Task: estimate the r2SCAN+rVV10 result for N$_{2}$PtTh$_{2}$ (P$\bar{3}$m1).
Answer: mean atomic volume 19.4 Å^3/atom